First-principles data

With r2SCAN, we obtain for monoclinic Cd2Hg2MgO5 in C2/m (remark: doubtful: the cell and its end members may not have kept one structure) an E_mix (ref. MgCd4O5 and MgHg4O5, both I4/m) of 3.805 meV per atom.